We ran r²SCAN on ordered Ge$_{0.5}$Si$_{0.5}$SO in C2 and found that its average bond length from O to its 2 closest atoms is 1.706 Å and its average bond length from S to its 2 closest atoms is 2.157 Å.